Simulation summary

Crystal & Functional & Remark & Result \\
\hline
Nb on W's site beside N on Se's site in free-standing monolayer 2H-WSe2 & rev-vdW-DF2 & a lower bound, as the guest's own compounds aren't counted; not checked against measurements & E$_{form}$ (neutral, W-rich, Nb ref. bcc Nb, N ref. N$_{2}$ gas) -0.76 eV; E$_{form}$ (neutral, Se-rich, Nb ref. bcc Nb, N ref. N$_{2}$ gas) -1.50 eV \\
vanadium on Mo's site in free-standing monolayer MoS2 (2H) under 2% biaxial compression & HSE06 hybrid DFT & a hybrid suits the metal reservoir poorly; not checked against measurements & neutral formation energy from bcc V and bcc Mo 0.29 eV \\
N on Se's site in free-standing monolayer GaSe & r2SCAN+rVV10 & a lower bound, as the guest's own compounds aren't counted; not checked against measurements & neutral dopant formation energy in Ga-rich conditions with N$_{2}$(g) as the N reference 0.90 eV; neutral dopant formation energy in Se-rich conditions with N$_{2}$(g) as the N reference 2.16 eV \\
Sb on Sn's site beside a vacancy of S in free-standing monolayer 1T-SnS2 & r2SCAN+rVV10 & not checked against measurements & formation energy when neutral (from solid Sb, α-Sn and α-S) 2.58 eV \\
sulfur vacancy in free-standing single-layer 1T-ZrS$_{2}$ & rev-vdW-DF2 & depends on the cell's size; not checked against measurements & ΔH$_{f}$ for q = 0 with α-S as the reservoir 2.78 eV; formation energy in charge state 0 with the chemical potentials at the Zr-rich limit 0.43 eV; formation energy in charge state 0 with the chemical potentials at the S-rich limit 2.78 eV \\
Fe substituting for Hf in free-standing monolayer 1T-HfS$_{2}$ & rev-vdW-DF2 & a lower bound, as the guest's own compounds aren't counted; not checked against measurements & ΔE$_{f}$, neutral charge state, Hf-rich, Fe supplied by bcc Fe 4.85 eV; ΔE$_{f}$, neutral charge state, S-rich, Fe supplied by bcc Fe 0.14 eV \\
V_S–C_S vacancy–substitution complex, coplanar, in isolated monolayer 2H-WS$_{2}$ & rev-vdW-DF2 & not checked against measurements & formation energy when neutral (from graphite and α-S) 6.64 eV \\
Ga substituting for Sn in free-standing monolayer 1T-SnSe$_{2}$ & HSE06 hybrid DFT & not checked against measurements & neutral defect formation energy (solid gallium and α-tin references) 0.85 eV \\
Sb-for-Se substitution in a freestanding 2H-phase MoSe$_{2}$ monolayer & r2SCAN+rVV10 & a lower bound, as the guest's own compounds aren't counted; not checked against measurements & formation energy of the neutral defect (Mo-rich, Sb from solid Sb) 1.15 eV; formation energy of the neutral defect (Se-rich, Sb from solid Sb) 2.17 eV \\
Ag substituting for Pt in free-standing monolayer 1T-PtS$_{2}$ & r2SCAN+rVV10 & a lower bound, as the guest's own compounds aren't counted; not checked against measurements & E$_{f}$ (q = 0, Pt-rich, μ_Ag = μ(fcc Ag)) 2.80 eV; E$_{f}$ (q = 0, S-rich, μ_Ag = μ(fcc Ag)) 1.70 eV \\
Ti_i (intralayer) in free-standing monolayer 2H-MoTe$_{2}$ & HSE06 hybrid DFT & not checked against measurements & neutral defect formation energy (hcp titanium reference) 0.28 eV \\
C on Se's site in free-standing monolayer GeSe (puckered) & rev-vdW-DF2 & a lower bound, as the guest's own compounds aren't counted; not checked against measurements & E$_{f}$(q=0) under Ge-rich conditions with graphite as the C reference 3.67 eV; E$_{f}$(q=0) under Se-rich conditions with graphite as the C reference 3.97 eV \\
As on B's site in free-standing monolayer h-BN & rev-vdW-DF2 & depends on the cell's size; a lower bound, as the guest's own compounds aren't counted; not checked against measurements & formation energy of the neutral defect (B-rich, As from solid As) 3.98 eV; formation energy of the neutral defect (N-rich, As from solid As) 1.43 eV \\
Zr-for-W substitution in a freestanding 2H-phase WTe$_{2}$ monolayer & rev-vdW-DF2 & not checked against measurements & uncharged-defect formation energy (μ_Zr from hcp Zr, μ_W from bcc W) -1.48 eV \\
Br substituting for Se in free-standing monolayer InSe & rev-vdW-DF2 & depends on the cell's size; a lower bound, as the guest's own compounds aren't counted; not checked against measurements & formation energy of the neutral defect (In-rich, Br from solid Br) -0.32 eV; formation energy of the neutral defect (Se-rich, Br from solid Br) 0.57 eV \\
Bi_P in free-standing monolayer phosphorene & rev-vdW-DF2 & not checked against measurements & formation energy when neutral (from solid Bi and black P) 0.55 eV; formation energy when neutral (with P from the monolayer itself and the rest from the elements) 0.65 eV \\
interstitial Se inside the layer in free-standing monolayer WSSe (Janus 2H) & rev-vdW-DF2 & the same atoms are lower as another defect; not checked against measurements & E$_{f}$(q = 0), referenced to bulk Se 6.56 eV \\
a vacancy on an outer site of N in free-standing monolayer WSi2N4 & r2SCAN+rVV10 & not checked against measurements & formation enthalpy of the neutral defect with respect to N$_{2}$(g) 5.72 eV \\